DFT results

Crystal	Symmetry	System	Functional	Remark	Result
gaseous AlH(PH3)	-	name: hydrido(phosphine)aluminium	binary-encounter-Bethe (BEB) theory on Hartree-Fock orbitals with an ωB97M-V threshold	not checked against measurements	total electron impact ionisation cross-section at 8 eV 0.309 Å²; total electron impact ionisation cross-section at 10 eV 1.36 Å²; total electron impact ionisation cross-section at 12 eV 2.47 Å²; total electron impact ionisation cross-section at 15 eV 3.91 Å²; total electron impact ionisation cross-section at 20 eV 6.26 Å²; total electron impact ionisation cross-section at 30 eV 8.71 Å²
ZrO2:Ni (Pca2₁, 9.38% cation-site substitution, 4.69% of O sites vacant for charge balance)	-	stress-free, one quasi-random Zr29Ni3O61 cell	HSE	not checked against measurements	average high-frequency dielectric constant ε_∞ 4.58
InGaZnO4 (amorphous, low density, 5.24 g/cm³)	-	Zn atom (bonded to 4 O; 2.16 Å from the defect) at an O vacancy (charge +2; the missing O was bonded to 2 In and 2 Zn; nearest metals In at 2.0 Å, Zn at 2.2 Å, Zn at 2.3 Å, Ga at 3.4 Å and Ga at 3.8 Å)	LAK on r2SCAN geometries	such values missed their lab check; a learned potential made the glass; includes a lasting rearrangement of the glass	⁶⁷Zn NMR quadrupolar coupling parameter C_Q 38.9 MHz
homogeneous gas reaction in which B(CH3)3 and BH3 swap ligands to yield BH(CH3)2 and BH2CH3	-	-	ωB97X-D3(BJ)	-	r(B–H) for the bond formed in the first product 1.21 angstrom; MBO of the newly formed B–H bond in product 1 0.98; charge on B in the first product from Hirshfeld population analysis 0.19 e; new B–C bond length in the second product 1.56 angstrom; MBO(B–C) for the new bond in the second product 1.16; Hirshfeld partial charge q(B) in the second product 0.18 e
cubic copper	Fm-3m	freestanding (100) thin film (t = 0.89 nm), 5 atomic layers	r²SCAN	this method missed its lab check on elements' work functions	Φ 4.45 eV
a-Si3N4 slab terminated by NH2 (4.3 nm⁻²) and NH (4.3 nm⁻²)	-	reaction Ru(dmbd)(CO)3 → Ru(dmbd)(CO)2* + CO (Ru(dmbd)(CO)3 = tricarbonyl(2,3-dimethylbutadiene)ruthenium) at a full inhibitor layer of acetylacetone (enol) (bound by Hacac + NH2* → C5H7O2* + NH3; 3.4 per nm²), 1.16 nm² cell, gas at 10 Pa	transition-state theory on HSE06-D3(BJ)//r2SCAN+rVV10	not checked against measurements; a structure isn't fully relaxed; from a constrained structure, not a true saddle; its edge-sharing tetrahedra may be unusually reactive; one patch of a glass that a learned potential made; the slab has a lower form; with estimated vibrations	decadic logarithm of the rate coefficient in s⁻¹ for reaction out of the adsorbed state at 250 °C -62.1
gaseous Mo(iPr)F5	-	name: pentafluoro(isopropyl)molybdenum	ωB97M-V without VV10//ωB97X-D3(BJ)	not checked against measurements	rotationally averaged electronic polarisability in the static limit 13.0 Å^3
4H-silicon carbide	-	manganese substitutional on carbon, 4H polytype, quasi-cubic (k) C site, charge +2, 3 unpaired electrons, Mn relaxed off the site, like an interstitial beside a vacancy, no free-carrier scattering, averaged over directions	PBEsol (partly with r2SCAN force constants) + T-matrix and Boltzmann transport	the same calculation in r2SCAN missed its lab check on dopants that give free carriers; the defect's scattering is probably a little low; leaves out scattering by the defect's spin or reorientation; rough, as it's largely extrapolated to long waves; from a small supercell, whose images affect the defect strongly	κ_L at room temperature with 1 × 10²¹ defects/cm³ 46.2 W m⁻¹ K⁻¹
α-cristobalite SiO2(101) at a surface fluorine density of 4.9 nm⁻²	-	ligand transfer F* + SiCl(CH3)3 → Cl* + SiF(CH3)3, which hands Cl to a top Si atom (originally bonded to 3 O and 1 F), 1.63 nm² cell	r2SCAN+rVV10	this method missed its lab check on barriers	activation energy from the adsorbed state 1.93 eV; E_TS − E_separated reactants 1.49 eV; reverse barrier height referenced to the adsorbed products 1.69 eV; overall activation barrier including product desorption (maximum energy increase from any state to a subsequent one) 1.93 eV
single silicon adatom on the bare NiSi(010) surface indexed in the Pnma setting with b as the smallest lattice parameter	-	-	transition-state theory on r2SCAN+rVV10	this method missed its lab check on barriers; the thin slab distorts; the surface is metastable, as it has a lower form	hopping rate per path in the second easiest direction at 25 °C 1.9e-10 s⁻¹; hopping rate per path in the second easiest direction at 100 °C 6.5e-06 s⁻¹; hopping rate per path in the second easiest direction at 250 °C 1.0 s⁻¹; hopping rate per path in the second easiest direction at 400 °C 760 s⁻¹
clean (0001) facet of Ru	-	reaction Hf(NMe2)4 → C8H23HfN4* + H* (by C-H scission; Hf(NMe2)4 = tetrakis(dimethylamido)hafnium) at a full inhibitor layer of hexafluoroacetylacetone (enol) (bound by Hhfac → C5HO2F6* + ½ H2; 2.5 per nm²), less one molecule per cell,, 1.57 nm² cell, gas at 10 Pa	transition-state theory on r2SCAN+rVV10	not checked against measurements; assumes that the H is carried off; with estimated vibrations	log10 of the site-normalized net reaction rate in s⁻¹ at 150 °C, with competing channels neglected 4.1; log10 of the site-normalized net reaction rate in s⁻¹ at 250 °C, with competing channels neglected 4.1; log10 of the site-normalized net reaction rate in s⁻¹ at 350 °C, with competing channels neglected 4.0
Sn at the coincidence interface of Cu(111) with β-Si3N4(0001)	-	one solute atom per 0.50 nm², matched at 9:1 surface cells, rotated by 0°, Si3N4 strained by -0.3% and -0.3%	GGA-PBEsol	the same calculation in r2SCAN missed its lab check; an idealized interface, with no sites tried inside the Si3N4; the conductor would break within itself first; the fracture surfaces are metastable; includes a transfer of charge that parted faces wouldn't have	Δ(2γ_int) per solute atom in the Rice-Wang model, solute on the Si3N4 fracture surface (negative = embrittling) -0.58 eV
m-phase Hf0.5Zr0.5O2 (P21/c) with a carbon content of 6.25% of all cations	-	stress-free, one quasi-random Hf15Zr15C2O64 cell	r2SCAN+rVV10	-	unit-cell angle β 99.4 deg; V per cation 34.76 Å^3
isolated neutral C–Cs diatomic system	-	lowest electronic state found	scalar-relativistic r2SCAN	-	energy of the second-lowest electron configuration found relative to the lowest at r = 0.9 Å 0.66 eV; energy of the second-lowest electron configuration found relative to the lowest at r = 1 Å 0.39 eV; energy of the second-lowest electron configuration found relative to the lowest at r = 1.1 Å 0.88 eV; energy of the second-lowest electron configuration found relative to the lowest at r = 1.8 Å 0.56 eV; energy of the second-lowest electron configuration found relative to the lowest at r = 2 Å 0.25 eV
amorphous Al2O3 with 7.2 OH per 100 Å² of surface	-	reaction O-H* + MoO2Br2 → O-MoO2Br* + HBr at a full inhibitor layer of bis(dimethylamino)dimethylsilane (bound by SiMe2(NMe2)2 + H* → SiC4H12N* + C2H7N; 1.8 per nm²), 1.11 nm² cell, gas at 10 Pa	transition-state theory on rev-vdW-DF2//r2SCAN+rVV10	not checked against measurements; an unconfirmed saddle; one patch of a glass that a learned potential made; the slab has a lower form; with estimated vibrations	Arrhenius activation energy of the reaction from the adsorbed state at 400 °C 0.87 eV; decadic logarithm of the rate coefficient in s⁻¹ for reaction out of the adsorbed state at 400 °C 6.7; log10 of the reaction probability per surface collision at 400 °C -3.7
cubic Li2IrIn	F-43m	-	RPBE	not checked against measurements	total Fermi surface area, summed over both spins 25.3 Å⁻²; v_F (Fermi-surface average) 8.10 ×10⁵ m/s; g(E_F), electronic density of states per atom at the Fermi level 0.324 states/(eV atom)
zinc-blende GaP	F-43m	vacancy of Ga next to interstitial H, charge 0, C3v symmetry, local vibrational mode: the highest of 2, mainly a stretch of P-H	r²SCAN	a nearby empty level may soften the modes too much	v = 0 → 1 transition wavenumber in this mode's one-dimensional anharmonic potential 2276 cm^-1; first-overtone band position including anharmonicity 4431 cm^-1; anharmonic v = 0 → 1 transition wavenumber on deuteration (H → D) 1658 cm^-1; hydrogen-to-deuterium ratio of anharmonic vibrational wavenumbers 1.373; percentage change in wavenumber from harmonic to anharmonic -4.8 %
loss of F⁻ from CoF2 on gas-phase electron attachment to leave neutral CoF	-	-	CCSD(T)//ωB97X-D3(BJ)	not checked against measurements; a ground state's spin is unsure	thermochemical onset at 0 K 2.19 eV
Si2N2O	Cmc21	vacancy of Si, net spin 0 μB at charge -2 and 1 μB at charge -3, in a metastable form at charge -2	HSE	-	(3-/2-) CTL above the VBM 3.66 eV; (3-/2-) CTL below the CBM 2.94 eV
the reactant complex of the gas-phase reaction Si(CH3)3(OCH3) + HOSiH2OSiH2OH → Si(CH3)3(OSiH2OSiH2OH) + CH3OH	-	singlet; second reactant: a molecular model of a pair of neighbouring silanols; surface modeled: silica	ωB97X-D3(BJ)	-	silicon–oxygen distance for the bond that the reaction cleaves 1.69 angstrom; silicon-oxygen bond order from Mayer analysis for the bond that the reaction breaks 0.90; hydrogen–oxygen distance for the bond that the reaction cleaves 0.97 angstrom; hydrogen-oxygen bond order from Mayer analysis for the bond that the reaction breaks 0.89; Si-O internuclear distance for the bond formed in going from reactants to products 3.56 angstrom; Mayer bond order of the Si–O bond formed in the reaction 0.04
freestanding (100)-oriented antipolar Pbca ZrO2 thin film with a thickness of 6 cation layers	-	indexed on a 10.1 × 5.3 × 5.1 Å cell, at +3% biaxial strain, bare	r2SCAN+rVV10	not checked against measurements; it may have no barrier to the lower form; only metastable	⟨d_bond⟩ in cation layer 1 from the surface (both faces averaged) 2.088 angstrom; ⟨d_bond⟩ in cation layer 2 from the surface (both faces averaged) 2.169 angstrom; ⟨d_bond⟩ in cation layer 3 from the surface (both faces averaged) 2.174 angstrom
Ti substitutional at the Se site of freestanding single-layer 1T-PtSe2	-	-	HSE	the same atoms are lower as another defect; such sites, shapes and spins missed their lab check	total spin magnetization for charge state -1 1 μ_B; minimum Ti–Pt distance for defect charge -1 2.43 angstrom; Ti Bader charge, charge state -1 1.44 e
short-circuited TaC(111)/Al0.67Sc0.33N(0001)/TaC(111) capacitor with a wurtzite film and C-terminated electrodes	-	8 cation planes thick, ordered alloy with zigzag chains of the rarer cation, rock-salt TaC strained to fit the film, abrupt single-domain model	LDA on r2SCAN+rVV10 geometries	not checked against measurements	out-of-plane E-field in the film (negative if depolarizing) 2.0 MV/cm
the gas-phase dissociative electron attachment e⁻ + Hf(SH)3 → Hf(SH)2⁻ + SH	-	-	r2SCAN-D4//ωB97X-D3(BJ)	not checked against measurements	thermochemical onset at 0 K 2.91 eV